First-principles data

tetragonal FeO [I-4m2], start: HSE06 by spin-polarised G₀W₀@HSE06 => margin from the conduction edge up to the lowest empty d level by G0W0 from HSE06 2.00 eV
chalcopyrite ZnSiP2 [I-42d] by r2SCAN+rVV10 => formation energy -0.40 eV per atom [experiment: formation enthalpy = -123.9 kJ/mol]